Computed values

Crystal & Symmetry & System & Theory & Remark & Result & expt. \\
\hline
Ga3Al3N5As & P3m1 & - & PET-MAD-S 1.6 (machine-learned potential) & - & volume 12.4 Å³/atom & - \\
Hf2TaN3 & Immm & - & r²SCAN & - & volume 11.3 Å³/atom & - \\
CoPdP & P4/nmm & - & HSE & - & density of states within about 0.2 eV of the Fermi level 0.166 states/eV per atom & - \\
Zn2OS & I-42d & - & HSE & - & volume 15.4 Å³/atom & - \\
Sr5Mg & P-62m & on the lattice of Ca5Mg & DFT-LDA & doubtful: the average over energy may be far from the value at the Fermi level itself, and can even change the other way & density of states within about 0.2 eV of the Fermi level 0.905 states/eV per atom & - \\
CoPt2NiAl4 & Cmmm & - & HISS+SOC & - & theoretical band gap 0.00 eV & - \\
kotulskite (PdTe) & - & +1% (0001) biaxial strain & N12 & - & density of states within about 0.2 eV of the Fermi level 0.512 states/eV per atom; mean Fermi velocity 5.883 10⁵ m/s; energy relative to the unstrained cell 2.076 meV/atom; mean in-plane stress, positive in tension 1.728 GPa & - \\
SnTiO3 & P21/m & -1.2% (010) biaxial strain & rVV10 & - & lowest optical phonon at the zone centre (negative if imaginary) 47.36 cm⁻¹ & - \\
Ga4PAsSb2 & R3m & under 6 GPa pressure & r²SCAN & - & density of states within about 0.2 eV of the Fermi level 0.014 states/eV per atom & - \\
BaO & P63mc & - & GGA-PBEsol & doubtful: two programs disagree under PBEsol & static dielectric constant 20.8 & BaO (Fm-3m): static permittivity 34 (298 K) \\
Ag2HgPbTe4 & I-42m & - & r²SCAN+SOC & - & volume 34.7 Å³/atom & - \\
RbCsSc2Se4 & P-6m2 & lattice fixed to that of RbCsSc2S4 & MN12-SX & - & theoretical band gap 2.13 eV & - \\